Computed values

[LAK on r²SCAN geometries] amorphous InGaZnO4 generated with a cooling rate of 270 K/ps, O atom (bonded to 1 Ga and 3 Zn at 1.97 to 2.03 Å), defect-free, quenched sample 3 (remark: such values missed their lab check; a learned potential made the glass): ¹⁷O NMR quadrupolar coupling parameter C_Q = -2.87 MHz